Calculated properties

Calculations on the reaction BCl3 → BCl2* + Cl* on pristine Si0.5Ge0.5(100) with tilted dimers in a p(2×2) arrangement (supercell area 1.22 nm², p_gas = 10 Pa) with transition-state theory on optB88-vdW//r2SCAN+rVV10 (remark: r2SCAN+rVV10 missed its lab check on sticking probabilities; no saddle was found; one random arrangement of the alloy) yield a log10 of the forward rate per site in s⁻¹ at 250 °C, ignoring the reverse reaction of 4.3. Calculations on the reaction Ta(N(CH3)2)3(NH3)* → Ta(N(CH3)2)3(NH2)* + H* on N-terminated ε-TaN(10-11) with harmonic transition-state theory on optB88-vdW//rev-vdW-DF2 (remark: the same calculation in rev-vdW-DF2 missed its lab check on barriers) yield a log10(k1/s⁻¹), forward step, T = 200 °C of 9.6, a log10(k1/s⁻¹), forward step, T = 300 °C of 10.2, a log10(k1/s⁻¹), forward step, T = 400 °C of 10.7 and a base-10 logarithm of the per-site reverse rate constant in s⁻¹ at 300 °C and unit coverages of -5.0. With HSE06-D3(BJ)//r2SCAN+rVV10, we obtain for the reaction H* + H* → H2(g) (recombinative desorption) at two neighbouring top atoms (Ga-H and Ga-H) on H-covered GaN(0001), with one Mg atom in the nearest like top site that isn't bonded to the site (θ(H) = 3/4, in-plane cell area 1.05 nm²) (remark: r2SCAN+rVV10 missed its lab check on barriers; a higher saddle may lie on the way; other bonds change too; the saddle covers only a later part of the step; the surface rearranged as it relaxed) a forward activation energy of 0.98 eV and an activation energy of the reverse reaction starting from the adsorbed products of 0.92 eV. With DD-r2SCAN, we obtain for H(i)–H(i) in c-BN (energetically preferred configuration in each charge state) (remark: the pair may not be bound; not checked against measurements) a lowest principal value of the force dipole tensor at defect charge q = +2, Fermi level at the top of the valence band (positive when it dilates the crystal) of 11.4 eV, an elastic dipole P_mid (intermediate eigenvalue, positive for outward expansion of the crystal), charge +2, EF = VBM of 21.7 eV and a largest principal elastic dipole component, q = +2, Fermi level referenced to and set at the VBM (positive sign for lattice dilation) of 28.9 eV. With ωB97X-D3(BJ), we obtain for gaseous BH3(CO)⁺ (doublet, rearranged, cation of: carbonyltrihydridoboron) a minimum B-H distance of 1.175 Å and a R_B–C of 1.533 Å. With r2SCAN+rVV10//rev-vdW-DF2, we obtain for the reaction cyclo[CH(O)CH2CHCHCHCHCH2CH]* → cyclo[C(O)CH2CHCHCHCHCH2CH]* + H* on Cu(111) (remark: the same calculation in rev-vdW-DF2 missed its lab check) an Ea from the adsorbed reactant of 0.84 eV. With harmonic transition-state theory on r2SCAN+rVV10//rev-vdW-DF2, we obtain for the reaction CH3C(CH2)(CH3)NH2* → CH3C(CH)(CH3)NH2* + H* on Mo(110) (remark: the same calculation in rev-vdW-DF2 missed its lab check on barriers) a log10(k1/s⁻¹), forward step, T = 200 °C of 9.6, a log10(k1/s⁻¹), forward step, T = 300 °C of 10.3, a log10(k1/s⁻¹), forward step, T = 400 °C of 10.7 and a base-10 logarithm of the per-site reverse rate constant in s⁻¹ at 300 °C and unit coverages of 3.0. With ωB97M-V/SMD//B3LYP-D4, we obtain for the aqueous cleavage of the Sn-O bond of Sn(OH)3-OSn(OH)2CH3 (a cluster model of a tin-oxo resist) by HF2⁻ (with 3 extra explicit water molecules and 1 M etchant, route where the new group first attaches to the metal) (remark: this method missed its lab check; includes the metal's uptake of water; the metal may hold too few waters; forms with a further bridge, which can be much lower, were left out) a relative electronic energy of the pre-reactive complex (separated reactants set to zero) of -105.1 kJ/mol, an E_elec rel. to isolated reactants (TS1, Sn-F formation/H transfer) of -84.1 kJ/mol, a ΔEel of the intermediate vs. separated reactants (scissile bond intact, new non-aqua ligand on the metal) of -159.2 kJ/mol, an Eel(TS2, Sn–O cleavage) − Eel(separated reactants) of -113.5 kJ/mol and an electronic energy of the post-reaction complex with respect to the separated reactants of -163.9 kJ/mol. Calculations on Si substituting for Mo at the coincidence interface of tetragonal MoSi2(110) with Ru(0001) (1.24 nm² per antisite atom, 7:19 coincidence of surface unit cells, 4.2° in-plane rotation, strain in Ru of 1.6% and 1.3%) with PBEsol (remark: the same calculation in r2SCAN missed its lab check; an idealized interface, with no sites tried inside the Ru; a lower structure may exist; a lower, rearranged form isn't counted; the conductor would break within itself first) yield a change in work of separation per antisite atom from the Rice–Wang model, antisite on the MoSi2 fracture surface, negative for embrittlement of -0.89 eV. Calculations on the gas-phase dissociation Si(NMe2)2(OH) → Si(NMe2)(OH) + NMe2 with ωB97M-V//ωB97X-D3(BJ) (remark: not checked against measurements) yield a 0 K bond dissociation energy of 1.71 eV. Calculations on the P/Ir(111) penetration TS (1.7 P atoms/nm², between its most stable site on the surface and that 2.15 to 4.3 Å deep) with rev-vdW-DF2 (remark: the saddle leads to a state with a displaced host atom) yield a greatest distance moved by a host atom of 4.64 Å and a host strain energy E_strain of 6.96 eV. Calculations on calcium- and silicon-codoped wurtzite AlN, with 8.33% and 8.33% of cation sites occupied, respectively ((0001) growth plane, -1% biaxial strain, one quasi-random Al40Ca4Si4N48 simulation cell, free of domain walls) with r2SCAN (remark: not checked against measurements) yield a stiffness coefficient C11 of 370 GPa, a stiffness coefficient C12 of 142 GPa, a stiffness coefficient C13 of 111 GPa, a stiffness coefficient C33 of 356 GPa and a stiffness coefficient C44 of 100 GPa. With scalar-relativistic CCSD(T), we obtain for a pair of neutral K and Cr atoms in vacuum (lowest electronic state found, relative to the separated-atom limit) (remark: not checked against measurements) an E_int at R = 0.2 Å of 8744.5 eV, an E_int at R = 0.25 Å of 5500.4 eV, an E_int at R = 0.3 Å of 3605.2 eV, an E_int at R = 0.35 Å of 2443.5 eV, an E_int at R = 0.4 Å of 1701.9 eV and an E_int at R = 0.45 Å of 1225.0 eV. With PBEsol, we obtain for the 180° domain wall on (11-20) in wurtzite SiC (the armchair inversion boundary, at +4% biaxial strain across the polar axis) (remark: not checked against measurements) a domain wall formation energy (DWE) of 432.4 mJ/m², an energy barrier for domain-wall motion by one step, per unit area of 457.9 mJ/m² and a polarisation change across the domain wall of 351.0 μC cm⁻². Calculations on an O atom (bonded to Ru, and to Zr of the surface; one of 2 alike) of intact adsorbed RuO4 on hydroxylated monoclinic ZrO2(-111), with 4.5 bridging OH per nm² (coverage 0.75 per nm²) with HSE06 ΔSCF on r2SCAN+rVV10 geometries (remark: its lab check passed, but had no case like this; a bond of the surface opens; less sure, as electrons probably drifted into a level that the hole pulls down) yield an O 1s BE (vs. E_vac of the adsorbate-free surface, one-point calibration to experiment) of 535.44 eV and an O 1s chemical shift referenced to the substrate's own O 1s line of 0.80 eV. Calculations on a C atom (in a molecule with no bond to the surface; bonded to H, O and 2 C) of intact adsorbed iPrOH on hydroxylated α-Al2O3(0001) termination with 15.3 μ-OH/nm² (adsorbate coverage of 0.73 per nm²) with HSE06 ΔSCF on r2SCAN+rVV10 geometries (remark: not checked against measurements) yield a core-level C 1s binding-energy shift (relative to C bonded to H, O and 2 C in gaseous iPrOH) of -1.08 eV. With DD-PBE0 on HSE06 geometries, we obtain for Au(i) in alpha-quartz SiO2 (charge +2, spin 1/2, about C2 symmetry, nucleus: Au with 2 O at 2.04 Å, part of the defect and with the most spin) a Voronoi spin population of the atom of 0.665 electrons. Calculations on the CoSi2/O/CoSi2 stack (fluorite (111) leads, both Si-terminated, 27.8 O atoms/nm²) (aligned leads with parallel close-packed rows, layers given bottom to top) with LAK + Landauer transport (remark: the same calculation in r2SCAN missed its lab check on sharp joins of pure metals; an idealized interface; may not be converged; tunneling, so only an order of magnitude; a lower structure may exist) yield an area-normalized resistance of 15200 fΩ m², a mean electron reflectance of 100 % and a specific Landauer conductance (per unit area) of 6.565e-05 ×10¹⁵ S/m². With PBE0-D3(BJ)//ωB97X-D3(BJ), we obtain for the reactant complex of the gas-phase reaction Ru(cyclo[CHCHCHCHN])(EtCp) + Si(OH)(NH2)3 → Ru(OSi(NH2)3)(EtCp) + cyclo[CHCHCHCHNH] (singlet; second reactant: a molecular model of a silanol on nitride; surface modeled: silicon nitride) (remark: not checked against measurements) a relative enthalpy ΔH at 298 K (isolated reactants taken as zero) of -46.5 kJ/mol. Calculations on the third intermediate in the aqueous cleavage of the Si-N bond of Si(NH2)3-N(SiH3)2 (a cluster model of silicon nitride) by HF with H3PO4 (3 further explicit waters, etchant at 1 mol/L, its parts already together, associative path; at this point: adduct) with ωB97M-V/SMD//B3LYP-D4 yield a Si(central)–N(leaving) Wiberg index of 0.63, an IAO net charge q(Si) of the central atom of 1.76 e and an IAO charge on the leaving N of -1.32 e. Calculations on wurtzite AlN with Gd on 33.3% of the cation sites ((0001) film at +2% biaxial strain, one quasi-random Al32Gd16N48 cell, single domain) with r2SCAN (remark: not checked against measurements) yield an e33 of 2.08 C/m², an e31 of -0.63 C/m², an e15 of -0.29 C/m² and an e31,f of -1.66 C/m². With PBE0-D3(BJ)//ωB97X-D3(BJ), we obtain for the dissociation of an isolated SiHFBr molecule into SiHBr and F⁻ upon capture of a free electron (remark: not checked against measurements) a reaction threshold energy from thermochemistry at 0 K of 1.88 eV. With rev-vdW-DF2, we obtain for SiH2(CH3)2 on Co(0001) (remark: some starts fell apart, so it may be short-lived) a r(C–Si) within the adsorbate of 1.88 Å and a r(Si–H) within the adsorbate of 1.50 Å. With harmonic transition-state theory on r2SCAN+rVV10//rev-vdW-DF2, we obtain for BH3* → BH2* + H* on acac-precovered Ru(0001) (2.5 acac/nm²) (1.59 nm² cell, acac: acetylacetonate) (remark: the same calculation in rev-vdW-DF2 missed its lab check on clean surfaces' barriers; any barrier to entering the layer is left out) a log₁₀ of the reaction probability per gas-surface collision at 300 °C, without blocking by the layer of 0.0. With r2SCAN, we obtain for an O atom (bonded to 2 In, 1 Ga and 1 Zn at 1.90 to 2.25 Å) in amorphous InGaZnO4 quenched at 3 K/ps (defect-free, melt-quenched sample 7) (remark: such values missed their lab check; a learned potential made the glass) a ¹⁷O quadrupolar coupling constant C_Q of 4.30 MHz and an EFG asymmetry parameter η of 0.69. Calculations on an O atom (bonded to 2 Ga and 1 Zn; to 1 In, 2 Ga and 1 Zn without the defect; 2.48 Å from the defect) at an O vacancy holding two H (charge 0; as two H on metals; the missing O was bonded to 2 In and 1 Ga; nearest metals In at 1.8 Å, Ga at 1.8 Å, In at 2.3 Å, Ga at 3.1 Å and Ga at 3.2 Å) in In-Ga-Zn oxide (amorphous, 1:3:2 metal atomic ratio) with r2SCAN (remark: not checked against measurements; a learned potential made the glass; with the core hole its sign may differ) yield an O 1s binding energy shift without final-state effects, relative to the O average in the defect-free film of 0.58 eV and an initial-state chemical shift of the O 1s XPS binding energy from the same atom's defect-free value of -0.40 eV. Calculations on the reaction H* + H* → H2(g) (recombinative desorption; both atoms leave one Si atom) with both atoms from the first of two neighbouring top atoms that aren't dimerised (SiH-H and SiH-H) on strained Si(001)-2x1:H (+3.0% in-plane, negative for compression) (2.51 nm² surface cell) with HSE06-D3(BJ)//r2SCAN+rVV10 (remark: not checked against measurements; includes a rearrangement after desorption) yield an E_des of the gaseous product of -0.02 eV. With PBEsol + Boltzmann transport, we obtain for B19 AuCd [Pmma] (remark: the same calculation in r2SCAN missed its lab check) an electrical resistivity due to phonon scattering at 373 K, current along a of 6.67 uOhm cm, a phonon-limited electrical resistivity along b at 373 K of 8.19 uOhm cm, an electrical resistivity due to phonon scattering at 373 K, current along c of 8.13 uOhm cm and a phonon-limited electrical resistivity at 373 K, averaged over directions of 7.59 uOhm cm. With r2SCAN, we obtain for a Zn atom (bonded to 5 O; to 4 O without the defect; 3.64 Å from the defect) at an O vacancy (charge +2; the missing O was bonded to 1 In and 3 Zn; nearest metals Zn at 2.0 Å, In at 2.3 Å, Zn at 2.4 Å, Zn at 2.5 Å and In at 3.6 Å) in amorphous In-Ga-Zn oxide (In:Ga:Zn = 5:1:6) (remark: not checked against measurements; a learned potential made the glass; without the cell's charged background, about 0.2 eV higher per unit of positive charge; with the core hole its sign may differ) a Zn 1s binding energy shift without final-state effects, relative to the Zn average in the defect-free film of 0.06 eV and an initial-state chemical shift of the Zn 1s XPS binding energy from the same atom's defect-free value of 0.06 eV. With LAK on r2SCAN geometries, we obtain for an In atom (neighbours O at 2.16, 2.18, 2.19 and 2.25 Å; H at 1.78 Å; nearest metal Ga at 2.93 Å; 1.78 Å from the defect) at an O vacancy holding two H (charge 0; as two H on metals; the missing O was bonded to 2 In and 1 Zn; nearest metals In at 2.0 Å, Zn at 2.3 Å, In at 2.4 Å, Ga at 2.8 Å and Ga at 3.4 Å) in In-Ga-Zn oxide (amorphous, 3:2:1 metal atomic ratio) (remark: such values missed their lab check, which had only other elements; a learned potential made the glass) a ¹¹⁵In quadrupolar coupling constant C_Q of -280 MHz and an EFG asymmetry parameter η of 0.39. With PBE0-D3(BJ)//ωB97X-D3(BJ), we obtain for the dissociative (e,2e) reaction of gas-phase ZrCl3(NH2) leading to neutral ZrCl2(NH2) and the Cl⁺ ion (remark: not checked against measurements) a reaction threshold energy from thermochemistry at 0 K of 17.90 eV. Calculations on the reaction N-HfCl3* + N2H4 → N-HfCl2(NHNH2)* + HCl (co-reactant's ligand exchange; following N-H* + HfCl4 → N-HfCl3* + HCl; the grafted Hf is bonded to one N and three NH2 of the surface) on β-Si3N4 (0001) surface with NH2 and NH densities of 6.0 and 6.0 nm⁻², respectively (1.50 nm² surface cell) with rev-vdW-DF2//r2SCAN+rVV10 (remark: not checked against measurements) yield an E_ads before reaction (negative = bound) of -0.66 eV, a reaction energy from separated reactants to separated products of 0.90 eV, a reaction energy ΔE, separated reactants → separated products, at the most favorable site found of 0.84 eV, a reaction energy to the adsorbed product state, referenced to the separated reactants, before desorption of 0.22 eV and an E_des of the gaseous product of 0.67 eV.